Calculated properties

Formula & Space group & Method & Calculated band-gap energy [eV] \\
\hline
monoclinic Ni$_{2}$RhI$_{6}$ & C2/m & HSE06 & 0.8 \\
orthorhombic LiScTiO$_{4}$ & Imma & HSE06 & 4.2 \\